Formula  Symmetry  System  Functional  Remark  Substitution energy [eV]
rhombohedral Cd2Zn5S5Se2  R3m, #160  Cl incorporated on the S sublattice (Cl_S) (site 4 of 5), 1 in 15  DFT-PBEsol  -  0.91
rhombohedral Bi3Se4  R-3m, #166  Mg incorporated on the Bi sublattice (Mg_Bi) (site 1 of 2), 1 in 12  PET-OMat-S (machine-learned potential)  doubtful: it includes the strain energy of another functional's geometry  -2.07
hexagonal TiS  P-6m2, #187  Te incorporated on the S sublattice (Te_S), 1 in 27  DFT-PBEsol  -  2.98
tetragonal Ca2MgPt4Al3  P-4m2, #115  In incorporated on the Mg sublattice (In_Mg), 1 in 4  PET-OMAD-S (machine-learned potential)  -  0.36
tetragonal CaZrIr4Si4  P4/mmm, #123  Al incorporated on the Si sublattice (Al_Si) (site 2 of 2), 1 in 16  r2SCAN+SOC  -  0.50
C15 NbCr2  Fd-3m, #227  Na incorporated on the Cr sublattice (Na_Cr), 1 in 16  vdW-DF2  -  3.63
tetragonal Ti3Pd5  P4/mmm, #123  As incorporated on the Ti sublattice (As_Ti) (next to 10 Pd and 4 Ti), 1 in 12  DFT-r2SCAN  -  1.52
β-Al2TiO5  Cmcm, #63  Cd incorporated on the Al sublattice (Cd_Al), 1 in 12  r2SCAN+D3(BJ)  -  8.01